Q: What does ωB97M-V//ωB97X-D3(BJ) give for gaseous BMe (name: methylboron)?
A: The B 2s share of the orbital emptied by vertical ionization is 43 %, the B 2p share of the orbital emptied by vertical ionization is 38 %, the C 2p share of the orbital emptied by vertical ionization is 7 %, the H 1s share of the orbital emptied by vertical ionization is 4 %, the share of the orbital emptied by vertical ionization that lies outside the free atoms' occupied shells is 6 % and the root-mean-square radius of the orbital emptied by vertical ionization is 1.4 Å.